Co16Lu15Ni17 [F-43m] by r2SCAN -> ρ_calc 11.00 g/cm³, formation energy ΔEcp relative to the most competing phases 35 meV per atom, E_coh 4.88 eV atom⁻¹, N(EF) 0.64 per eV per atom
GaNaTe2 [I-42d] by r2SCAN -> ρ_calc 4.26 g/cm³, formation energy ΔEcp relative to the most competing phases 5 meV per atom, E_coh 2.83 eV atom⁻¹
LiNb2S4 [R-3m] by optB86b-vdW -> ρ_calc 4.39 g/cm³, formation energy ΔEcp relative to the most competing phases 26 meV per atom, N(EF) 0.43 per eV per atom
NaNbN2 [R32] by r2SCAN -> ρ_calc 3.21 g/cm³, formation energy ΔEcp relative to the most competing phases 77 meV per atom, E_coh 5.19 eV atom⁻¹